| Compound | Space group | Method | Calculated direct gap Eg^dir [eV] |
|---|---|---|---|
| Ca4MnO6 | R-3c | HSE06 | 4.21 |